* Al3Sc in Pm-3m, free-standing 1.89 nm thick (111) film, 8 atomic layers: RPBE on rescaled r²SCAN geometries (remark: this method missed its lab check on elements' work functions) Φ 4.20 eV
* baddeleyite-type HfO2, carbon interstitial (C_i), net spin 0 μB at charge +4 and 1 μB at charge +3, in a metastable form at charge +3: DD-r²SCAN (remark: one charge is never the lowest (negative U); from an extrapolated curve; such barriers missed their lab check, and real ones can be far lower) classical electron capture barrier at charge +4 from the configuration coordinate diagram 0.05 eV, Marcus-theory energy barrier to electron capture, initial charge +4 0.03 eV
* F on O's site in amorphous In-Ga-Zn oxide (In:Ga:Zn = 1:1:2), at an O site originally bonded to Zn at 1.94 Å, Zn at 2.00 Å, In at 2.12 Å, Ga at 2.14 Å, Fermi level at the conduction band minimum, against ½F2 and ½O2: HISS (remark: a learned potential made the glass; not checked against measurements; one site in one model; includes a lasting rearrangement of the glass) formation energy in charge state +1 -0.24 eV
* gaseous IrH(CO)⁻, doublet, anion of: carbonylhydridoiridium: ωB97X-D3(BJ) Ir–H distance 1.733 angstrom, Ir–C distance 1.824 angstrom, carbon–iridium–hydrogen angle 180 degrees
* gaseous HfCl3(OSiMe3), name: trichloro(trimethylsiloxo)hafnium: ωB97M-V without VV10//ωB97X-D3(BJ) total dipole moment 3.22 D
* gas-phase formation of Ta(NH2NH)I4 and HI from TaI5 and N2H4 by protonolysis: ωB97X-D3(BJ) ΔS_rxn at 298 K and 1 bar -6.1 J/(mol K), reaction zero-point energy change ΔE_ZPE -13.1 kJ mol⁻¹
* the reaction W((CH3)3CN)(N(CH3)2)* → W((CH3)3CN)* + N(CH3)2* on W(110): rev-vdW-DF2 (remark: this method missed its lab check) activation energy from the adsorbed reactant 1.25 eV
* zinc-blende AlSb, hydrogen-on-antimony substitution (H_Sb), charge -2, H relaxed off the site, like an interstitial beside a vacancy, no free-carrier scattering, 1e20 defects/cm³, 300 K, relaxation-time approximation: r²SCAN + T-matrix and Boltzmann transport (remark: this method missed its lab check on dopants that give free carriers; the defect's scattering is probably a little low; rough, as an atom is too loosely held to be harmonic) phonon frequency f_50 at 50% of the accumulated κph 1.9 THz, phonon mean free path (MFP) at which cumulative κ reaches 50% of the total 19 nm
* gaseous AlC6H16N, the monomer of Al2(NiPr2)2H4, from the crystal with space group C2/c, 2 formula units per primitive cell: rev-vdW-DF2 total dipole moment 1.41 D, lowest harmonic vibrational frequency 45 cm^-1
* Ru in place of one Ti atom in the top plane of the Si/Ti-terminated C54-TiSi2(131) surface, axes a < b < c: BEEF-vdW on rescaled rev-vdW-DF2 geometries (remark: the same calculation in rev-vdW-DF2 missed its lab check on pure metals) energy to replace one titanium atom with ruthenium using the elemental solids as reservoirs -0.52 eV, E_segr from a like site at 4.6 Å depth to this site (negative if exothermic) -0.75 eV
* AlN(0001)-2x2 (clean, with Al adatoms), neutral Ga atom on Al's site, 1.00 nm² cell: r²SCAN+rVV10 change in the cell's outward dipole (with Ga in an adatom's place, from the slab with Ga in the fifth atomic layer) -0.08 e Å, change in the cell's outward dipole (with Ga in the top atomic layer (a site that bears an adatom), from the slab with Ga in the fifth atomic layer) 0.01 e Å, change in the cell's outward dipole (with Ga in the top atomic layer (a threefold site), from the slab with Ga in the fifth atomic layer) 0.01 e Å, change in the cell's outward dipole (with Ga in the third atomic layer, from the slab with Ga in the fifth atomic layer) 0.01 e Å
* interstitial H at the Si-terminated NiSi2(111) ∥ Ta-terminated WC-prototype TaN(0001) coincidence interface, one solute atom per 0.88 nm², matched at 7:12 surface cells, rotated by 10.9°, TaN strained by -1% and -1%: PBEsol (remark: not checked against measurements; an idealized interface, with no sites tried inside the TaN) segregation energy at the most stable site, relative to an interstitial site in bulk NiSi2 (negative = favourable) -1.67 eV
* bare Pt(111) surface, reaction aniline → NHPh* + H* (by N-H scission), 1.07 nm² cell, gas at 10 Pa: transition-state theory on r²SCAN+rVV10 (remark: this method missed its lab check on sticking probabilities; its electronic state is in doubt) Arrhenius activation energy referenced to the adsorbed state at 250 °C 0.88 eV, log10 of the prefactor of the reaction from the adsorbed state in s⁻¹ at 250 °C 12.5, log k (base 10, k in s⁻¹) for the surface reaction from the adsorbed state at 250 °C 4.0, log10 of the reverse rate constant in s⁻¹ at 250 °C 8.7, log10 of the reactive sticking probability at 250 °C 0.0
* Cu(110) slab, initially bare, with F surface coverage of 8.4 atoms per square nanometre, removal of one surface atom as CuF2(g), 0.72 nm² cell: rev-vdW-DF2//r²SCAN+rVV10 (remark: not checked against measurements; an upper bound) minimum removal energy over the sites sampled, any ligands coming from the surface 3.20 eV
* cyclic adsorbate cyclo[C(CHCH3)CHCHCHCH] on a Ru(0001) slab: rev-vdW-DF2 nearest surface Ru distance from adsorbate C 2.14 angstrom, max. C-C bond length (adsorbate) 1.51 angstrom
* short-circuited Al(111)/wurtzite Al0.67Sc0.33N(0001)/Al(111) capacitor, 8 cation planes thick, ordered alloy with zigzag chains of the rarer cation, fcc Al strained to fit the film, abrupt single-domain model, with 1/3 N removed for each outermost cation at its top interface, polarized toward the top interface, at the interface that the polarization points toward: r²SCAN+rVV10 (remark: not checked against measurements; an electrode reconstructed) number of film–electrode Al–Al contacts per unit area 7.2 per nm², closest-contact distance d_min from film-side Al to electrode-side Al 2.66 angstrom, average aluminum–aluminum contact distance between the film and the electrode 2.69 angstrom, surface density of contacts between the film's Sc and the electrode's Al 10.9 per nm², smallest interatomic separation between film-side Sc and electrode-side Al 2.94 angstrom, avg. contact length, film Sc to electrode Al 3.03 angstrom
* an O vacancy near the interface of amorphous Al2O3 on amorphous SiO2, 5.4 Å into the amorphous Al2O3 from interface 2, at a site bonded to 2 Al: r2SCAN (remark: one site in one model; shallow levels aren't counted; a nearby site is lower; a lower state of another sort isn't counted; includes a wider rearrangement of the stack; a lower structure may be missing) lowest-formation-energy charge state with the Fermi level at the valence band edge of amorphous Al2O3 2 e, most stable charge state when EF lies at the CBM of a-Al2O3 0.00 e
* the gas-phase dissociative ionization e⁻ + BEt2 → BEt + C2H5⁺ + 2 e⁻: r²SCAN-D4//ωB97X-D3(BJ) (remark: not checked against measurements) Eth (thermochemical, 0 K) 11.57 eV
* single gas-phase pair of neutral Ar and Hg atoms, lowest electronic state found, head-on collision, by centre-of-mass energy: scalar-relativistic ωB97M-V (remark: not checked against measurements) minimum interatomic separation R_min in a collision at 1 eV 2.485 angstrom, minimum interatomic separation R_min in a collision at 3 eV 2.134 angstrom, minimum interatomic separation R_min in a collision at 10 eV 1.756 angstrom, minimum interatomic separation R_min in a collision at 30 eV 1.439 angstrom, minimum interatomic separation R_min in a collision at 100 eV 1.120 angstrom, minimum interatomic separation R_min in a collision at 300 eV 0.864 angstrom
* wurtzite AlN in P63mc, interstitial C, charge +2, no free-carrier scattering, 1e20 defects/cm³, averaged over directions: PBEsol (partly with r²SCAN force constants) + T-matrix and Boltzmann transport (remark: the same calculation in r2SCAN missed its lab check on dopants that give free carriers; the defect's scattering is probably a little low; from a small supercell, whose images affect the defect strongly) κ_lat at 300 K with boundary scattering (L = 20 nm) 24.6 W/m-K, κ_lat at 300 K with boundary scattering (L = 100 nm) 45.2 W/m-K, κ_lat at 300 K with boundary scattering (L = 1000 nm) 70.7 W/m-K
* tetragonal WSi2 in I4/mmm, #139, substitutional N (N_W) in the off-centre configuration: LAK + defect scattering theory (remark: not checked against measurements; only the initial slope, as a whole at.% may add far less) direction-averaged residual resistivity per atomic percent in the dilute limit 98.1 μΩ cm per at.%
* single gas-phase pair of neutral Al and Co atoms, lowest electronic state found, the interaction energy over the bare nuclei's repulsion: scalar-relativistic r²SCAN (remark: not checked against measurements) φ(r = 0.45 Å) 0.0846, φ(r = 0.5 Å) 0.0692, φ(r = 0.6 Å) 0.0479, φ(r = 0.7 Å) 0.0340
* H-passivated Si(001)-(2×1) with +3.0% biaxial in-plane strain, reaction H* + H* → H2(g) (recombinative desorption) at neighbouring atoms of two dimers in one row (Si-H and Si-H), 2.51 nm² cell: transition-state theory on HSE06-D3(BJ)//r²SCAN+rVV10 (remark: r2SCAN+rVV10 missed its lab check on barriers) log10 of the rate coefficient for crossing the barrier, in s⁻¹, at 400 °C -3.3, log10 of the rate coefficient for crossing the barrier, in s⁻¹, at 600 °C 0.7, log10 of the rate coefficient for crossing the barrier, in s⁻¹, at 800 °C 3.2, log10 of the rate coefficient for crossing the barrier, in s⁻¹, at 1000 °C 4.9
* sinoite (Si2ON2), tungsten interstitial (W_i): HSE06 (remark: a lower state may be missing; a charge may not be stable; this method missed its lab check on levels) PL FWHM (300 K, electron capture, initial charge +1) 0.73 eV
* wet-etch step in which HF in water breaks the Sn-O bond of the SnO2 cluster model Sn(OH)2F-OSn(OH)3, 3 further explicit waters, etchant at 1 mol/L, a path on which the metal first binds the new group: ωB97M-V/C-PCM//B3LYP-D4 (remark: this method missed its lab check; rough, as its top isn't a saddle; the metal has fewer neighbors than in many solids, so may react far more easily than its film; the metal may hold too few waters; ωB97M-V's barriers on metals are below measured ones; forms with a further bridge, which can be much lower, were left out) ΔG‡ at 25 °C (maximum rise in G from the reactants or any prior minimum) 71.0 kJ mol⁻¹, log10 of the reaction rate per bond in 1/s from the Eyring equation at 25 °C with 1 M etchant 0.3
* InGaZnO4 (amorphous, low density, 4.75 g/cm³), O atom (neighbours Ga at 1.84 Å (which has 4 O), Ga at 1.89 Å (4 O), In at 2.25 Å (4 O), Zn at 2.44 Å (4 O); 2.61 Å from the defect) at an O vacancy holding two H (charge 0; as two H on metals; the missing O was bonded to 2 In and 1 Zn; nearest metals In at 2.1 Å, In at 2.5 Å, Zn at 2.5 Å, Zn at 2.6 Å and Zn at 3.7 Å): HSE06 ΔSCF on r²SCAN geometries (remark: not checked against measurements; a learned potential made the glass) ΔBE(O 1s) relative to the O mean in the defect-free film 0.02 eV
* non-crystalline SiO2 with 4.1 surface OH groups per square nanometer, reaction WF6 → WF5* + F* at a full inhibitor layer of acetic acid (bound by AcOH + OH* → C2H3O2* + H2O; 3.4 per nm²), less one molecule per cell,, 1.45 nm² cell, gas at 10 Pa: transition-state theory on HSE06-D3(BJ)//r²SCAN+rVV10 (remark: not checked against measurements; one patch of a glass that a learned potential made; the slab has a lower form; with estimated vibrations) log k (base 10, k in s⁻¹) for the surface reaction from the adsorbed state at 400 °C 0.3
* gas-phase reaction Zr(nBu)Cl3 → ZrCl3 + nBu: a collision-limit estimate on CCSD(T)//PBE0-D3(BJ) (remark: not checked against measurements) upper-bound log10 k(p→∞) at 200 °C, with k in s⁻¹ -11.8, upper-bound log10 k(p→∞) at 300 °C, with k in s⁻¹ -6.3, upper-bound log10 k(p→∞) at 400 °C, with k in s⁻¹ -2.5
* zinc blende AlN with Zn on 8.33% of the cation sites and V on 4.17% of the cation sites, stress-free, one quasi-random Al42Zn4V2N48 cell: r²SCAN+rVV10 V/N_cation 21.13 Å^3
* gas-phase electron-impact dissociative ionization NbCl5 + e⁻ → Cl⁺ + NbCl4 + 2e⁻: ωB97M-V//ωB97X-D3(BJ) (remark: not checked against measurements) Eth (thermochemical, 0 K) 15.71 eV
* aqueous cleavage of the Si-N bond of Si(SiH3)(NH2)2-NHSiH3 (a cluster model of silicon-rich nitride) by H3PO4, 3 further explicit waters, etchant at 1 mol/L, associative path: PBE0-D3(BJ)/SMD//B3LYP-D4 (remark: this method missed its lab check; no saddle was found, so a constrained structure stands in for it) Gibbs energy of activation for TS1 measured from the separated reactants (Si-O formation and H transfer, 25 °C) 11.4 kJ mol⁻¹, Gibbs free energy change at 25 °C on going from the separated reactants to transition state 4 (breaking of the Si-N bond) -28.9 kJ mol⁻¹
* amorphous indium-gallium oxide (1:1 In:Ga), In atom (bonded to 6 O; 3.81 Å from the defect) at an O vacancy (charge +2; the missing O was bonded to 2 In and 1 Ga; nearest metals In at 2.1 Å, In at 2.4 Å, Ga at 2.6 Å, Ga at 3.6 Å and In at 3.7 Å): HSE06 on r²SCAN geometries (remark: such values missed their lab check, which had only other elements; a learned potential made the glass; includes a lasting rearrangement of the glass) ¹¹⁵In quadrupole coupling C_Q (eQV_zz/h) -293 MHz